Computed values

Ba2Mg3In4Al in C222, orthorhombic, Sn_Mg center (4-fold site), 1/9 substitution; DFT (PBEsol) (remark: doubtful); substitutional energy: -0.3 eV